Simulation summary

formula, symmetry, system, functional, remark, result
SnPtS2Se2, C2/m, -, rVV10, -, lowest zone-center optical phonon frequency (negative if imaginary) 78.37 cm-1
In7N3Sb4, R3, -, LDA, -, computed electronic band gap 0.00 eV
ordered Cd0.5Hg0.5Se, P-4m2, at 8 GPa, r²SCAN, -, lowest zone-center optical phonon frequency (negative if imaginary) -28.11 cm-1
ZnBeMgSe3, P3m1, -, N12, -, mean clamped-ion dielectric constant 5.827; long-wavelength refractive index n∞ averaged over polarisation directions 2.414; optical anisotropy Δn (ne − no) -0.013
ordered Bi2AsSe1.5S0.5, Cm, -, GGA-PBEsol, -, lowest zone-center optical phonon frequency (negative if imaginary) 32.82 cm-1
TaRb2SCl5, I4mm, -, rev-vdW-DF2, -, computed electronic band gap 2.10 eV
ordered Zn0.5Cd0.5Ge0.5Si0.5As2, I-4, -, GGA-PBEsol, -, compression modulus 66 GPa
Ga2SiSe, I-42d, -, LDA, -, elastic modulus C13 50.56 GPa; elastic modulus C33 102.9 GPa; elastic modulus C44 44.79 GPa; Voigt-Reuss-Hill Poisson ratio ν_VRH 0.278; polycrystalline P-wave velocity 5.044 km/s; aggregate shear-wave velocity VS 2.797 km/s
NbTaBaO6, Cm, "+1.5% uniaxial strain along [001], other dimensions held", r²SCAN, -, computed electronic band gap 4.12 eV
PdPtHfMg, F-43m, -, SevenNet-l3i5 (machine-learned potential), -, lowest zone-center optical phonon frequency (negative if imaginary) 56.34 cm-1
NaNCO, R-3, on the lattice of AgNCO, r²SCAN, -, static εr 3.6
ordered LiCl0.75Br0.25, Pm-3m, -, HSE, -, computed direct band gap 7.297 eV
ordered Mg0.75Cd0.25Ge2, R-3m, -, HSE, -, electronic density of states near the Fermi level (within about 0.4 eV) 0.198 states/eV per atom; maximum zone-centre vibrational frequency of the computational cell 268.7 cm-1; mixing energy relative to MgGe2 and CdGe2 in the R-3m structure 6.981 meV per atom
IrAgTl2Cl6, P-3m1, on the lattice of Cs2AgIrCl6, HSE, -, computed electronic band gap 3.30 eV
orthorhombic SnAg3, -, +2% biaxial strain in the (001) plane, GGA-PBEsol, without LO-TO splitting, top zone-centre optical mode 150 cm-1
ordered BaSe0.5S0.5, P4/mmm, -, HSE, -, a 4.615 Å; lattice parameter c 6.527 Å; crystal density 4.608 g cm⁻³; average distance from each atom to its closest neighbor 3.263 Å; mean interatomic distance between sulfur and its 6 nearest neighbouring atoms 3.263 Å